{"formula": "diamond (C)", "case": "La at a substitutional site, neutral, 1 unpaired electron", "xc": "r²SCAN + T-matrix", "remark": "not checked against measurements; leaves out scattering by the defect's spin or reorientation; rough, as its electronic state depends on the k-points; the force constants are rough", "lowest frequency of resonant phonon scattering, identified from phase shifts, sharp or broad [THz]": 4.5}
{"formula": "(10-10)-oriented LaCl3 surface", "case": "ligand transfer Cl* + Al(CH3)3 → CH3* + AlCl(CH3)2, which hands CH3 to a top La atom (originally bonded to 8 Cl), 1.96 nm² cell", "xc": "ωB97M-V//r²SCAN+rVV10", "remark": "not checked against measurements", "adsorption energy of the reactant in the initial state, negative when bound [eV]": -1.05, "overall reaction energy, separated reactants to separated products [eV]": 1.04, "ΔE from separated reactants to adsorbed products, prior to desorption [eV]": 0.44, "reaction energy of the product desorption step [eV]": 0.60}